Simulation summary

crystal & symmetry & functional & result \\
\hline
BaZnGa & P6$_{3}$/mmc & PET-OMat-S (machine-learned potential) & C44 13.38 GPa; Poisson's ratio (Voigt–Reuss–Hill average) 0.332; polycrystalline longitudinal sound velocity 3.066 km/s; transverse wave speed c$_{T}$ in a polycrystalline solid 1.540 km/s; elastic Debye temperature θ$_{D}$ 166.1 K \\
ZrCo$_{4}$Sn & F-43m & PBEsol & C44 59.05 GPa; maximum spin magnetic moment on a single atom 0.833 μ_B; Poisson's ratio (Voigt–Reuss–Hill average) 0.368; polycrystalline longitudinal sound velocity 5.293 km/s; transverse wave speed c$_{T}$ in a polycrystalline solid 2.420 km/s; elastic Debye temperature θ$_{D}$ 344.2 K \\
SrSnTe2 & R-3m & PET-OMat-S (machine-learned potential) & C44 31.84 GPa; Poisson's ratio (Voigt–Reuss–Hill average) 0.250; polycrystalline longitudinal sound velocity 3.449 km/s; transverse wave speed c$_{T}$ in a polycrystalline solid 1.992 km/s; elastic Debye temperature θ$_{D}$ 199.6 K \\
Hg$_{2}$Zn$_{4}$S$_{3}$Te$_{3}$ & P3m1 & PET-OMAD-S (machine-learned potential) & C44 13.58 GPa; Poisson's ratio (Voigt–Reuss–Hill average) 0.346; polycrystalline longitudinal sound velocity 3.539 km/s; transverse wave speed c$_{T}$ in a polycrystalline solid 1.716 km/s; elastic Debye temperature θ$_{D}$ 195.2 K \\
Zr4C2SbTe & P-6m2 & PBEsol & C44 118.3 GPa; Poisson's ratio (Voigt–Reuss–Hill average) 0.280; polycrystalline longitudinal sound velocity 5.755 km/s; transverse wave speed c$_{T}$ in a polycrystalline solid 3.183 km/s; elastic Debye temperature θ$_{D}$ 406.1 K \\
Zr$_{3}$IrRhNiAl$_{3}$ & P-6 & PET-OMat-S (machine-learned potential) & C44 86.51 GPa; Poisson's ratio (Voigt–Reuss–Hill average) 0.341; polycrystalline longitudinal sound velocity 5.233 km/s; transverse wave speed c$_{T}$ in a polycrystalline solid 2.568 km/s; elastic Debye temperature θ$_{D}$ 334.3 K \\
Nb$_{2}$AlSb$_{3}$ & P-4m2 & MACE-MPA-0 (machine-learned potential) & C44 80.30 GPa; Poisson's ratio (Voigt–Reuss–Hill average) 0.274; polycrystalline longitudinal sound velocity 5.675 km/s; transverse wave speed c$_{T}$ in a polycrystalline solid 3.167 km/s; elastic Debye temperature θ$_{D}$ 383.8 K \\
LaAuSb & P63mc & MACE-MPA-0 (machine-learned potential) & C44 28.22 GPa; Poisson's ratio (Voigt–Reuss–Hill average) 0.291; polycrystalline longitudinal sound velocity 3.034 km/s; transverse wave speed c$_{T}$ in a polycrystalline solid 1.647 km/s; elastic Debye temperature θ$_{D}$ 180.8 K \\
Mo$_{2}$IrZn & P4/mmm & SevenNet-0 (machine-learned potential) & C44 75.38 GPa; Poisson's ratio (Voigt–Reuss–Hill average) 0.413 \\
Ti$_{6}$Ge$_{2}$Si & P-62m & MACE-MPA-0 (machine-learned potential) & C44 107.7 GPa; Poisson's ratio (Voigt–Reuss–Hill average) 0.275; polycrystalline longitudinal sound velocity 6.969 km/s; transverse wave speed c$_{T}$ in a polycrystalline solid 3.882 km/s; elastic Debye temperature θ$_{D}$ 511.1 K \\
Hg$_{2}$Mg$_{3}$S$_{3}$Te$_{2}$ & R3m & MACE-MPA-0 (machine-learned potential) & C44 11.86 GPa; Poisson's ratio (Voigt–Reuss–Hill average) 0.352; polycrystalline longitudinal sound velocity 3.551 km/s; transverse wave speed c$_{T}$ in a polycrystalline solid 1.699 km/s; elastic Debye temperature θ$_{D}$ 185.1 K \\
B2AsSb & P-4m2 & PET-OMAD-S (machine-learned potential) & C44 101.5 GPa; Poisson's ratio (Voigt–Reuss–Hill average) 0.208; Vickers hardness (empirical model) 12.54 GPa; polycrystalline longitudinal sound velocity 6.233 km/s; transverse wave speed c$_{T}$ in a polycrystalline solid 3.786 km/s; elastic Debye temperature θ$_{D}$ 498.0 K \\
MgTiRhIn & F-43m & PBEsol & C44 71.03 GPa; Poisson's ratio (Voigt–Reuss–Hill average) 0.364; polycrystalline longitudinal sound velocity 4.981 km/s; transverse wave speed c$_{T}$ in a polycrystalline solid 2.304 km/s; elastic Debye temperature θ$_{D}$ 304.6 K \\
Ta$_{3}$W$_{2}$Co & P4/mmm & SevenNet-l3i5 (machine-learned potential) & C44 60.26 GPa; Poisson's ratio (Voigt–Reuss–Hill average) 0.400; polycrystalline longitudinal sound velocity 4.372 km/s; transverse wave speed c$_{T}$ in a polycrystalline solid 1.785 km/s; elastic Debye temperature θ$_{D}$ 238.1 K \\
PbGe$_{2}$Si$_{5}$ & I-42m & AM05 & C44 59.92 GPa; Poisson's ratio (Voigt–Reuss–Hill average) 0.226; polycrystalline longitudinal sound velocity 5.548 km/s; transverse wave speed c$_{T}$ in a polycrystalline solid 3.302 km/s; elastic Debye temperature θ$_{D}$ 383.3 K \\
TiTaNb$_{2}$ & F-43m & BEEF-vdW & C44 35.82 GPa; Poisson's ratio (Voigt–Reuss–Hill average) 0.395; polycrystalline longitudinal sound velocity 4.660 km/s; transverse wave speed c$_{T}$ in a polycrystalline solid 1.938 km/s; elastic Debye temperature θ$_{D}$ 249.5 K \\
Li$_{2}$MgZnBi$_{2}$ & P-4m2 & BLYP & C44 19.17 GPa; Poisson's ratio (Voigt–Reuss–Hill average) 0.229; polycrystalline longitudinal sound velocity 3.079 km/s; transverse wave speed c$_{T}$ in a polycrystalline solid 1.826 km/s; elastic Debye temperature θ$_{D}$ 201.1 K \\
Zn7Se5Te2 & R3m & PET-OMat-S+D3(BJ) (machine-learned potential) & C44 21.26 GPa; Poisson's ratio (Voigt–Reuss–Hill average) 0.309; polycrystalline longitudinal sound velocity 4.081 km/s; transverse wave speed c$_{T}$ in a polycrystalline solid 2.146 km/s; elastic Debye temperature θ$_{D}$ 246.9 K \\
Li$_{3}$PSe$_{4}$ & P-43m & PBEsol & C44 2.65 GPa; Poisson's ratio (Voigt–Reuss–Hill average) 0.292; polycrystalline longitudinal sound velocity 2.452 km/s; transverse wave speed c$_{T}$ in a polycrystalline solid 1.328 km/s; elastic Debye temperature θ$_{D}$ 141.6 K \\
Cd$_{3}$Hg$_{2}$Se$_{2}$Te$_{3}$ & R3m & Stillinger-Weber (force field) & C44 18.33 GPa; Poisson's ratio (Voigt–Reuss–Hill average) 0.308; polycrystalline longitudinal sound velocity 3.291 km/s; transverse wave speed c$_{T}$ in a polycrystalline solid 1.732 km/s; elastic Debye temperature θ$_{D}$ 183.0 K \\
Zr$_{3}$V$_{3}$C$_{5}$N & P4/mmm & MACE-MPA-0 (machine-learned potential) & C44 124.6 GPa; Poisson's ratio (Voigt–Reuss–Hill average) 0.240; polycrystalline longitudinal sound velocity 8.350 km/s; transverse wave speed c$_{T}$ in a polycrystalline solid 4.885 km/s; elastic Debye temperature θ$_{D}$ 722.1 K \\
Ti$_{2}$RhPtAl$_{2}$ & P-6m2 & SevenNet-l3i5 (machine-learned potential) & C44 16.87 GPa; Poisson's ratio (Voigt–Reuss–Hill average) 0.426; polycrystalline longitudinal sound velocity 5.156 km/s; transverse wave speed c$_{T}$ in a polycrystalline solid 1.852 km/s; elastic Debye temperature θ$_{D}$ 252.0 K \\
RhPdNi$_{2}$Ge$_{2}$ & P4mm & MACE-MPA-0 (machine-learned potential) & C44 46.15 GPa; Poisson's ratio (Voigt–Reuss–Hill average) 0.373; polycrystalline longitudinal sound velocity 4.854 km/s; transverse wave speed c$_{T}$ in a polycrystalline solid 2.187 km/s; elastic Debye temperature θ$_{D}$ 307.6 K \\
Mg$_{6}$CdZnS$_{8}$ & P4/mmm & MACE-MPA-0 (machine-learned potential) & C44 45.37 GPa; Poisson's ratio (Voigt–Reuss–Hill average) 0.257; polycrystalline longitudinal sound velocity 6.216 km/s; transverse wave speed c$_{T}$ in a polycrystalline solid 3.557 km/s; elastic Debye temperature θ$_{D}$ 448.0 K \\